First-principles data

formula & symmetry & functional & N(E$_{F}$) [per eV per atom] \\
\hline
Ti$_{4}$NiRh & P4/mmm & r²SCAN & 0.60 \\
Ta$_{2}$PtS$_{6}$ & C2/m & r2SCAN+rVV10 & 0.11 \\
La4Mg3Al & R-3m & r²SCAN & 1.09 \\
TlNiPuS$_{3}$ & Cmcm & r²SCAN & 0.27 \\